Computed values

Within r²SCAN, HfZr<sub>4</sub>N in C2/c, no. 15 is found to have a crystal density of 7.74 g/cm^3, an E<sub>hull</sub> (compound itself excluded from the hull) of 34 meV atom⁻¹, an E<sub>coh</sub> of 6.32 eV atom⁻¹ and a density of states at the Fermi level of 0.62 per eV per atom.
ScCuGe in P-62m, no. 189 was studied in r²SCAN, where its ΔE<sub>f</sub> equals -0.7 eV atom⁻¹.
NiPd2Te2 in Ibam was studied in r2SCAN+rVV10, where its B<sub>0</sub> equals 107 GPa.
Within r²SCAN, ZnWN2 in P63/mmc is found to have a B<sub>0</sub> of 289 GPa.
Within r²SCAN, the (011) PbGa<sub>2</sub>O<sub>4</sub> surface in Ama2, no. 40 (remark: may be polar) is found to have a surface energy of 1.1 J/m2.
Bi<sub>2</sub>WO<sub>6</sub> in Aea2, no. 41 was studied in an optimally tuned hybrid (PBE-based, with a spin-orbit correction), where its calculated E<sub>g</sub>,dir − E<sub>g</sub>,fund (OT hybrid functional) equals 0.00 eV.
CdZnTe2 in I-42d was studied in r²SCAN, where its r2SCAN-calculated ε<sub>inf</sub> equals 7.74.
BaCdS<sub>2</sub> in Pnma, no. 62 was studied in r2SCAN+rVV10, where its crystal density equals 4.95 g/cm^3, its E<sub>hull</sub> (compound itself excluded from the hull) equals 13 meV atom⁻¹ and its E<sub>coh</sub> equals 4.05 eV atom⁻¹.
FeTiO<sub>3</sub> in P-1, no. 2 was studied in r2SCAN+U, where its net magnetization equals 0.0 μB/atom.
the (041) Hf<sub>3</sub>InN surface in Cmcm, no. 63 was studied in GGA-PBEsol, where its work function equals 4.3 eV.
Within r²SCAN, the (001) Mn<sub>2</sub>ZnN surface in Cmcm, no. 63 (slab: large) is found to have a DFT-r2SCAN adsorption energy of atomic nitrogen of -0.26 eV, a DFT-r2SCAN adsorption energy of atomic oxygen of -0.65 eV and an E<sub>ads</sub>(N) − E<sub>ads</sub>(O) (r2SCAN) of 0.385 eV.
Within r2SCAN+rVV10, FeCd3Zn4Sn8Sb16 in I-4 is found to have a mean atomic volume of 32 Å³ per atom.